MnCa2F6 (P-3m1)
functional: r2SCAN+U, quasi-harmonic to first order
α_V/3 (300 K, r2SCAN+U): 23.0 ×10⁻⁶ K⁻¹
average Grüneisen parameter at 300 K (r2SCAN+U): 2.26
thermal pressure coefficient (∂P/∂T)_V at 300 K (r2SCAN+U): 6.38 MPa/K

ilmenite-type SnMnO3
functional: r2SCAN+U, quasi-harmonic to first order
α_V/3 (300 K, r2SCAN+U): 7.3 ×10⁻⁶ K⁻¹
mean linear thermal expansion coefficient from 300 to 1000 K calculated with r2SCAN+U: 8.6 ×10⁻⁶ K⁻¹
average Grüneisen parameter at 300 K (r2SCAN+U): 1.24
thermal pressure coefficient (∂P/∂T)_V at 300 K (r2SCAN+U): 3.32 MPa/K